Simulation summary

hexagonal Er₃CuSiS₇ (P6₃) by r2SCAN -> ion-clamped dielectric constant 6.98
orthorhombic NaOH·2H₂O (Amm2) by r2SCAN+rVV10 -> position of the strongest infrared absorption line 2685 1/cm, maximum IR mode intensity 5594 km/mol per formula unit, total integrated infrared absorption intensity per unit volume 157.32 km/mol per Å³, fraction of the total IR intensity in the strongest line 51 %, highest Γ-point phonon frequency without LO–TO splitting 3764 1/cm
rhombohedral Hf₂TiCS₂ (R3̄m) by r2SCAN (remark: the magnetic order is undecided) -> largest atom-resolved magnetic moment 0.37 μB, saturation magnetisation μ_0M_s 0.00 T, spin polarization ratio at the Fermi energy (absolute value) 0.0 %, min(E_non-FM) − E_FM -3 meV per magnetic atom
orthorhombic LiLaSnGe (Cmcm) by PBEsol -> room-temperature resistivity 33.2 μΩ·cm
orthorhombic Ca₆SiN₂Se (Cmmm) by a calculation of effective masses (r2SCAN on HSE06's structure, without spin-orbit coupling) -> direction-averaged hole mass 0.34 m_e, electron effective mass for density of states calculations 0.36 m_e, m*_e along the lightest axis 0.18 m_e, largest principal value of the conduction-band effective mass tensor 0.89 m_e, vertical energy gap from the conduction band edge to the next band up 0.13 eV, DOS effective mass m_d* for holes 0.43 m_e
rhombohedral Cs₂K₄HgS₃ (R3m) by HSE06 -> calculated band gap E_g 1.88 eV
monoclinic Sc₂Re₃Si₄ (P2₁/c) by r2SCAN -> formation energy -0.66 eV atom⁻¹
trigonal Ag₅GaO₂ (P3̄m1) by r2SCAN -> magnetization M 0.00 μ_B/atom